Computed values

With r2SCAN+rVV10, we obtain for NaSrAs (space group F-43m, No. 216) a D<sub>calc</sub> of 3.35 g/cm^3 and a cohesive energy (E<sub>coh</sub>) of 3.08 eV/atom. Calculations on LiFeSiO<sub>4</sub> (space group I-4, No. 82) with r2SCAN+rVV10 yield a formation energy from the elements of -2.4 eV/atom.